We ran r2SCAN+rVV10 on Ca3P2 (C2/m) and found that its E_hull is 0.0 meV atom⁻¹, its energy of cohesion is 4.08 eV/atom and its ρ_calc is 2.25 g/cm³. When Ca3P2 (phase not stated) is measured, the density is 2.51 g/cm³.
We ran r2SCAN with spin–orbit coupling on hole transport in Cs2H6TeO6Cl2 (P2_1/c) (remark: The holes are so heavy that they may hop rather than move in bands, which the calculation assumes) and found that its 300 K Seebeck coefficient when doped to 1e+18 carriers per cubic centimeter is 762 μV K⁻¹, its 300 K Seebeck coefficient when doped to 1e+19 carriers per cubic centimeter is 564 μV K⁻¹, its 300 K Seebeck coefficient when doped to 1e+20 carriers per cubic centimeter is 365 μV K⁻¹ and its 300 K Seebeck coefficient when doped to 1e+21 carriers per cubic centimeter is 165 μV K⁻¹.
We ran r2SCAN on HfO2 (Pca21) (at 600 K) and found that its median mean free path of heat-carrying phonons is 17 nm, its median phonon group velocity (heat-carrying modes) is 2.9 km/s and its median relaxation time of heat-carrying phonons is 5.2 ps.
We ran HSE06 with spin–orbit coupling on electron carriers in VOF3 (P2_1/c) (remark: The electrons are so heavy that they may hop rather than move in bands, which the calculation assumes) and found that its 300 K Seebeck coefficient when doped to 1e+18 carriers per cubic centimeter is -799 μV K⁻¹, its 300 K Seebeck coefficient when doped to 1e+19 carriers per cubic centimeter is -600 μV K⁻¹, its 300 K Seebeck coefficient when doped to 1e+20 carriers per cubic centimeter is -402 μV K⁻¹ and its 300 K Seebeck coefficient when doped to 1e+21 carriers per cubic centimeter is -204 μV K⁻¹.